At the r2SCAN level, BaNiNpS3 (space group Cmcm) shows an atomic volume of 22.8 Å^3/atom. According to r2SCAN, Sc2Co3Ga4 (space group Fmmm) has a net magnetization of 0.00 Bohr magnetons per atom. According to r2SCAN, K2CdPt2O6 (space group C2/m) has an O 2p orbital occupancy per atom of 5.0 and a VBM-referenced center of mass of the occupied O 2p partial DOS of -3.25 eV. According to r2SCAN+rVV10, ScTe2 (space group C2/m) has a ratio of absorption cross-section to particle volume for a small sphere suspended in water at wavelengths of 400 to 700 nm of 8.7 μm²/μm³ and a ratio of absorption cross-section to particle volume for a small sphere suspended in water at wavelengths of 700 to 1350 nm of 2.4 μm²/μm³. At the HSE06 level, Mg2Ga2Se4S (space group P-3m1) shows a calculated direct band gap of 1.63 eV, a calculated E_g^SOC of 1.49 eV and a calculated SOC-corrected minimum direct gap of 1.49 eV. At the r2SCAN level, TmPd2In (space group Fm-3m) shows a ratio of absorption cross-section to particle volume for a small sphere suspended in water at wavelengths of 400 to 700 nm of 35 μm²/μm³ and a ratio of absorption cross-section to particle volume for a small sphere suspended in water at wavelengths of 700 to 1350 nm of 3.3 μm²/μm³. At the r2SCAN level, LaNiCu2 (space group P-1) shows a C45 of 0.9 GPa, a C46 of 2.5 GPa and a C56 of -0.5 GPa. At the r2SCAN level, calcium tartrate (space group C2221) shows a non-SOC r2SCAN band gap of 5.22 eV. According to r2SCAN+rVV10, BaAg2IrBr8 (space group P-1) has a ΔE_f of -0.87 eV atom⁻¹. According to r2SCAN, ScO (space group R-3m) has a reflectance at 450 nm of 40 %, a reflectance at 550 nm of 44 %, a reflectance at 633 nm of 45 % and a reflectance at 650 nm of 45 %. At the r2SCAN level, ordered Hf0.25Zr0.75Sb (space group R3) shows a C15 of -0.2 GPa. According to r2SCAN+rVV10, C17H13F4NOS (space group P-1) has a mean net atomic charge of C from Bader analysis of 0.24 e, a mean net atomic charge of H from Bader analysis of 0.08 e, a mean net atomic charge of O from Bader analysis of -1.25 e, a mean net atomic charge of N from Bader analysis of -1.28 e, a mean net atomic charge of S from Bader analysis of 0.13 e and a mean net atomic charge of F from Bader analysis of -0.68 e. At the r2SCAN level, YbPd3B (space group Pm-3m) shows an imaginary dielectric function ε_2 (interband only) at 3 eV of 7.6 and an imaginary dielectric function ε_2 (interband only) at 5 eV of 5.0. According to r2SCAN, La2Rh2H5 (space group Imma) has a mean Bader atomic volume of lanthanum of 20.5 Å^3, a mean Bader atomic volume of rhodium of 20.0 Å^3 and a mean Bader atomic volume of hydrogen of 5.2 Å^3. At the r2SCAN level, ZrPt7 (space group I4/mmm) shows a mean net atomic charge of Zr from Bader analysis of 1.96 e and a mean net atomic charge of Pt from Bader analysis of -0.28 e. According to r2SCAN+U, Am2VO4 (space group I4/mmm) has a shortest V–O bond length of 1.93 Å and a shortest Am–O bond length of 2.29 Å.